Computed values

| Compound | System | Method | Remark | ¹⁴N isotropic hyperfine coupling constant [MHz] | ¹⁴N anisotropic hyperfine constant b (A∥ = a + 2b) [MHz] |
|---|---|---|---|---|---|
| β-silicon nitride | B_Si–B_Si, charge -1, spin 1/2, about Cs symmetry, nucleus: N with 1 B at 1.59 Å and 2 Si at 1.73 Å, 2.65 Å from the atom with the most spin, mean of 2 alike | r²SCAN on HSE06 geometries | in a test radical the isotropic part was over 25% off the all-electron value | 3.37 | 1.27 |